Simulation summary

Rb2CdSnCl6 (space group R-3) / r²SCAN+rVV10 / electron band mass: 0.40 mₑ
Mg$_2$GaAl$_2$ (space group P2/m), (001) facet, t$_{film}$ = 13.8 Å / HSE / DOS near E$_F$ (about ±0.2 eV): 0.409 states/eV per atom